Calculated properties

We ran DFT (r2SCAN) on HfMo3N4 (P-3m1, No. 164) and found that its DOS within ~0.2 eV of EF is 0.355 states/eV per atom.
We ran DFT (PBEsol) on CuIn (Pm-3m, No. 221) and found that its DOS within ~0.2 eV of EF is 0.400 states/eV per atom.